Computed values

r2SCAN meta-GGA predicts that the (110) face of MgTiZn2 [Fm-3m] (6.7 Å slab) has a work function of 4.45 eV.
DFT (PBEsol) gives ScAgSn [P63mc] a density of states within about 0.2 eV of the Fermi level of 0.241 states/eV per atom.
AM05 gives a neutral Cr vacancy in CrAl2 [Cmcm] (48-atom cell, Cr-rich) (remark: doubtful: it includes the strain energy of another functional's geometry) a formation energy of 1.12 eV.
DFT (PBEsol) predicts that a Pb substitutional on Mg in Mg4IrCu [I422] (on 1 of 32 sublattice sites) has a substitution energy of 0.47 eV.